Computed values

We ran DFT-PBEsol on Ir_Pt (site 2 of 4) in Sc2NbPt9 in No. 123 (substituted fraction x = 1/18) and found that its mean density of states in a window of roughly ±0.4 eV centred on EF is 0.443 states/eV per atom.
When Cd_Ti in B11 TiAg (substituted fraction x = 1/16) is calculated with vdW-DF2, the mean density of states in a window of roughly ±0.4 eV centred on EF is 0.658 states/eV per atom.
We ran AM05 on Li_Mg (site 5 of 5) in Mg15Co in No. 187 (substituted fraction x = 1/45) and found that its mean density of states in a window of roughly ±0.4 eV centred on EF is 0.542 states/eV per atom, its degree of spin polarisation around EF is -29.36 % and its maximum spin magnetic moment on a single atom is 1.179 μ_B.
We ran r2SCAN+rVV10 on Mn_Cr in ScCrO4 in No. 63 (substituted fraction x = 1/6) and found that its mean density of states in a window of roughly ±0.4 eV centred on EF is 0.276 states/eV per atom, its degree of spin polarisation around EF is 99.91 %, its net magnetic moment of the simulation cell (spin only) is 7 μ_B and its maximum spin magnetic moment on a single atom is 1.506 μ_B.
When Sb_S (site 2 of 7) in ordered NbMoS3.5Se0.5 in No. 6 (substituted fraction x = 1/14) is calculated with r2SCAN+D3(BJ), the mean density of states in a window of roughly ±0.4 eV centred on EF is 0.467 states/eV per atom.
We ran DFT-PBEsol on V_Ga[0] in MnGaSi in No. 139 (cell size N_atoms = 30) and found that its mean density of states in a window of roughly ±0.4 eV centred on EF is 0.689 states/eV per atom.
When Au_Al[0] in ZrNiAuAl in No. 187 (cell size N_atoms = 32) is calculated with DFT-r2SCAN, the mean density of states in a window of roughly ±0.4 eV centred on EF is 0.459 states/eV per atom.
When a neutral Pt-on-Fe antisite (next to 4 Fe and 8 Pd) in Fe3PtPd2 in Pmmm (36-atom cell) is calculated with DFT-r2SCAN, the mean density of states in a window of roughly ±0.4 eV centred on EF is 0.635 states/eV per atom, the degree of spin polarisation around EF is -59.43 %, the net magnetic moment of the simulation cell (spin only) is 61.16 μ_B and the maximum spin magnetic moment on a single atom is 3.381 μ_B.
When Sr3Au4Cu2 in No. 12 is calculated with DFT (LDA), the mean density of states in a window of roughly ±0.4 eV centred on EF is 0.385 states/eV per atom.
We ran DFT-HSE06 on V_Te[0] (site 2 of 3) in Ba2AlTe4 in No. 11 (cell size N_atoms = 28) (remark: doubtful: the cells may differ in a second way, such as a distortion that only some of them made, so their differences needn't come from the stated change) and found that its mean density of states in a window of roughly ±0.4 eV centred on EF is 0.008 states/eV per atom.
When Si substituting for Ge in La2Ni2GeAs in P-6m2 (1 in 4) is calculated with r2SCAN+rVV10, the mean density of states in a window of roughly ±0.4 eV centred on EF is 0.656 states/eV per atom.
When Hf2Zr4Pt3AuNi2Al6 in No. 8 is calculated with r2SCAN+rVV10, the mean density of states in a window of roughly ±0.4 eV centred on EF is 0.405 states/eV per atom.
We ran DFT-HSE06 on Ge_Sb in Au2In2SnSb in No. 115 (substituted fraction x = 1/4) and found that its mean density of states in a window of roughly ±0.4 eV centred on EF is 0.359 states/eV per atom.
We ran r2SCAN+rVV10 on V3CrSe8 in No. 166 and found that its mean density of states in a window of roughly ±0.4 eV centred on EF is 0.515 states/eV per atom, its degree of spin polarisation around EF is 75.03 % and its maximum spin magnetic moment on a single atom is 2.793 μ_B.
When UCu2Ge2 in No. 139 is calculated with DFT-PBEsol, the mean density of states in a window of roughly ±0.4 eV centred on EF is 1.381 states/eV per atom, the degree of spin polarisation around EF is 72.39 % and the maximum spin magnetic moment on a single atom is 2.140 μ_B. Experiment gives it an ordered moment of 1.6 μB (ThCr2Si2 type, for U).
We ran OFR2 on P substituting for C (site 2 of 2) in Zr8C3N2 in C2/m (1 in 6) and found that its mean density of states in a window of roughly ±0.4 eV centred on EF is 0.459 states/eV per atom.
When Au2As4OF23 in No. 1 is calculated with BEEF-vdW, the mean density of states in a window of roughly ±0.4 eV centred on EF is 0.101 states/eV per atom.
When V_Zr[0] in Mg3Zr2Ga3 in No. 47 (cell size N_atoms = 32) is calculated with v2-sregTM, the mean density of states in a window of roughly ±0.4 eV centred on EF is 0.365 states/eV per atom.
When Vac_V[0] in V6WSi in No. 200 (cell size N_atoms = 32) is calculated with TM, the mean density of states in a window of roughly ±0.4 eV centred on EF is 1.018 states/eV per atom.
We ran DFT-PBEsol on Cu substituting for Ni (next to 1 Ge, 3 Ni, 6 Ru and 4 Si) in Ru2Ni5Ge2Si2 in P3m1 (1 in 15) and found that its mean density of states in a window of roughly ±0.4 eV centred on EF is 0.544 states/eV per atom.
When Y_Ca[0] (next to 10 Ca and 2 Y) in Ca8Y in No. 139 (cell size N_atoms = 27) is calculated with DFT-HSE06, the mean density of states in a window of roughly ±0.4 eV centred on EF is 0.975 states/eV per atom.
We ran r2SCAN-L on V_Al[0] (next to 9 Al, 1 Ni and 1 Ru) in RuNiAl12 in No. 38 (cell size N_atoms = 28) (remark: doubtful: a label or description may not fit the structure that was computed) and found that its mean density of states in a window of roughly ±0.4 eV centred on EF is 0.366 states/eV per atom.
When Au_Pd (site 3 of 4) in Ti2Pd9Ge in No. 123 (substituted fraction x = 1/36) is calculated with HISS, the mean density of states in a window of roughly ±0.4 eV centred on EF is 0.228 states/eV per atom.
When HfSTe in No. 6 is calculated with HSE06+D3(BJ), the mean density of states in a window of roughly ±0.4 eV centred on EF is 0.063 states/eV per atom.
When V_Au[0] (site 3 of 3) in Ba3Au4 in No. 148 (cell size N_atoms = 28) is calculated with rev-vdW-DF2, the mean density of states in a window of roughly ±0.4 eV centred on EF is 0.553 states/eV per atom.
When NiCu5Al4 in Cm is calculated with DFT-PBEsol, the mean density of states in a window of roughly ±0.4 eV centred on EF is 0.317 states/eV per atom.
We ran SG4 on Ti7CN6 in No. 12 and found that its mean density of states in a window of roughly ±0.4 eV centred on EF is 0.398 states/eV per atom.
We ran DFT-r2SCAN on Zr substituting for Sn in NiAs-type IrSn in P63/mmc (12.5% Zr) and found that its mean density of states in a window of roughly ±0.4 eV centred on EF is 0.447 states/eV per atom.
When P_Sb in CoZnSb in No. 216 (substituted fraction x = 1/8) is calculated with DFT (LDA), the mean density of states in a window of roughly ±0.4 eV centred on EF is 0.743 states/eV per atom.
When Al_Ga (2-fold site) in CoGa5 in No. 140 (substituted fraction x = 1/20) is calculated with DFT (LDA), the mean density of states in a window of roughly ±0.4 eV centred on EF is 0.363 states/eV per atom.
We ran DFT-HSE06 on Ta5W2 in No. 166 and found that its mean density of states in a window of roughly ±0.4 eV centred on EF is 0.735 states/eV per atom.
We ran DFT-PBEsol on CaYIr2Ga in No. 5 and found that its mean density of states in a window of roughly ±0.4 eV centred on EF is 0.505 states/eV per atom.